Task: estimate the r2SCAN+rVV10 result for a surface Si atom (bonded to 3 Si, and to O of the adsorbate; 0.3 Å below the adsorbate-free surface's top heavy atom) beside reacted WOCl4 (split into Cl2OW (on Si) and 2 × Cl (on Si)) on bare Si(100) in the p(2×2) buckled-dimer reconstruction (surface concentration Γ = 0.85 nm⁻²) (remark: other products may be lower).
Answer: min. Si-Si bond distance 2.35 angstrom, max. Si-Si bond distance 2.55 angstrom and length of the Si-O bond to the adsorbed species 1.72 angstrom

Task: estimate the r2SCAN+rVV10 result for a freestanding (110)-oriented ZrO₂ thin film 16 cation layers thick, cut from the ferroelectric orthorhombic Pca2_1 phase (bulk polarization along c, pristine surfaces) (remark: the same calculation in HSE06 missed its lab check; the k-mesh can miss a band edge).
Answer: IP (bulk VBM, average of both sides) 6.11 eV